Formula & Space group & Case & Functional & a-axis lattice constant [Å] & Lattice parameter c [Å] & avg. dopant–NN distance [Å] & Lattice volume change on a per-atom basis [%] \\
\hline
hexagonal BaMnCO$_{3}$F$_{2}$ & P6$_{3}$/m & H$_{\mathrm{O}}$ defect, 1 in 18 & hybrid DFT (HSE06) & 4.901 & 10.19 & 1.080 & -0.089 \\